DFT (r2SCAN) predicts that an isolated Ru adatom on an (0001)-oriented hcp Ru surface (unreconstructed surface) (remark: this method missed its lab check; uses lower magnetic states in which it wasn't relaxed) has an Em of 0.56 eV and an activation energy of diffusion, formation plus migration of 1.88 eV.
DFT (r2SCAN) predicts that N migration by the interstitial mechanism in HfZrO4 (Pc) (an ordered alloy, path: the lowest for long-range travel along one line, charge +3) (remark: not checked against measurements) has a diffusion barrier of 0.94 eV.
DFT (r2SCAN) predicts that diffusion of Ti-site Si via Ti vacancies in anatase TiO₂ (I4₁/amd) (path: the lowest for long-range travel along one line, charge -4) (remark: not checked against measurements) has a diffusion barrier of 2.26 eV.
RPBE predicts that the Si adatom on Si-terminated fluorite CoSi2(111) (lowest-energy termination, no surface reconstruction) (remark: the same calculation in r2SCAN missed its lab check on pure metals' adatoms; its lowest form is Si on Co's site plus Co adatom; this ideal face wouldn't be stable in equilibrium) has an Em of 0.88 eV and a migration barrier counted from the lowest metastable state on its path of 0.66 eV.
DFT-PBEsol predicts that the Si adatom on a CuAl₂-type Ta₂Si(110) surface terminated by both Si and Ta atoms (lowest-energy termination, no surface reconstruction) (remark: the same calculation in r2SCAN missed its lab check on pure metals' adatoms; this ideal face wouldn't be stable in equilibrium) has an activation energy for migration along [001] of 1.14 eV and a diffusion barrier Em perpendicular to [001] of 1.14 eV.
DFT (r2SCAN) gives vacancy-mediated W diffusion in orthorhombic Mo₂C (Pbcn) (substituting for Mo, with an Mo vacancy partner, cell setting a < c < b) (remark: not checked against measurements; activation energies built on it missed their lab check) a migration energy in the (010) plane of 2.71 eV, an upper bound on the barrier to 3D long-range migration, Em of 3.17 eV and a highest saddle-point energy for solute jumps, relative to the most stable solute–vacancy pair of 2.71 eV.
PBEsol on r2SCAN geometries gives vacancy-mediated Ru diffusion in hexagonal VN (P-6m2) (replacing vanadium, with a vanadium-site vacancy as its partner) (remark: not checked against measurements; activation energies built on it missed their lab check) a diffusion barrier along [001] of 3.04 eV, an upper bound on the barrier to 3D long-range migration, Em of 3.56 eV and a highest saddle-point energy for solute jumps, relative to the most stable solute–vacancy pair of 1.45 eV.
DFT-PBEsol predicts that the Ni adatom on Si-terminated MnP-type NiSi(011) (ideal cut, lowest-energy termination) (remark: the same calculation in r2SCAN missed its lab check on pure metals' adatoms) has an activation energy for migration along [100] of 1.05 eV, an activation energy for diffusion along [100] (formation + migration), stoichiometric crystal at 300 °C of 2.14 eV, a diffusion barrier Em perpendicular to [100] of 0.72 eV and an activation energy for diffusion perpendicular to [100] (formation + migration), stoichiometric crystal at 300 °C of 1.81 eV.
HSE06 on r2SCAN geometries gives vacancy-mediated Ti diffusion in tetragonal W₂N (I4₁/amd) (replacing tungsten, with a tungsten-site vacancy as its partner) (remark: not checked against measurements; may be off by 1 eV or more, as the host rearranges round the W vacancy; the host's order may not be its lowest; a hybrid on so coarse a k-mesh is unreliable in a metal; activation energies built on it missed their lab check) a barrier to long-range 3D migration of 6.40 eV and a highest saddle-point energy for solute jumps, relative to the most stable solute–vacancy pair of 6.40 eV.
RPBE gives diffusion of the Co self-interstitial along the coincidence interface of B20 CoSi(001) with bcc Ta(110) (coincidence lattice with 6:15 surface cells, θ = 1°, ε(Ta) = 2.7%, -3.2%) (remark: the same calculation in r2SCAN missed its lab check; an idealized interface; a path might leave an antisite behind; not relaxed in its magnetic state; the interface was relaxed in a higher electronic state) a migration energy barrier in the [100] direction of 2.52 eV, a migration energy barrier in the [010] direction of 2.66 eV, a minimum migration barrier over directions, relative to the bulk value of 1.30 eV and a migration barrier in the easiest direction minus the bulk's, plus the segregation energy of -2.72 eV.
DFT (r2SCAN) gives the Rh vacancy on Rh-terminated Pnma Rh2Si(100) (lowest-energy termination, no surface reconstruction) (remark: this method missed its lab check on pure metals' adatoms; a lower path may exist; a lower form of the defect may exist) a diffusion barrier Em perpendicular to [010] of 2.33 eV and an activation energy for diffusion perpendicular to [010] (formation + migration), stoichiometric crystal at 300 °C of 2.60 eV.
DFT (r2SCAN) predicts that the Al adatom on Au-terminated fluorite AuAl2(100) (lowest-energy termination, no surface reconstruction) (remark: this method missed its lab check on pure metals' adatoms; its lowest form is 2 × Al vacancy plus 3 × Al adatom; may not be converged with the cell's size; this ideal face wouldn't be stable in equilibrium) has an Em of 0.83 eV and a saddle-point energy relative to the unreconstructed defect of 0.05 eV.
DFT-PBEsol predicts that Al hopping between interstitial positions in ZB GaAs (path: the lowest for long-range travel, charge +1) has a diffusion barrier of 1.38 eV.
DFT (r2SCAN) gives paired Hf and Si vacancies in orthorhombic HfSi₂ (Cmcm) (remark: this method missed its lab check on diffusion in compounds; a lower path may exist) a migration barrier along the a axis of 2.42 eV, a diffusion activation energy Q along the a axis, defect formation plus migration, stoichiometric composition at 300 °C of 4.04 eV, a migration energy Em (∥ c) of 2.26 eV and a Q∥c (formation plus migration), stoichiometric crystal at 300 °C of 3.88 eV.
DFT-PBEsol predicts that diffusion of Au-site Ru via Au vacancies in cubic Au (Fm-3m) (path: the lowest for long-range travel) has a diffusion barrier of 1.61 eV.
RPBE predicts that interstitial V in VSi2 (P6222) (remark: the same calculation in r2SCAN missed its lab check on diffusion in compounds) has a migration energy Em (∥ c) of 1.14 eV and a Q∥c (formation plus migration), stoichiometric crystal at 300 °C of 6.47 eV.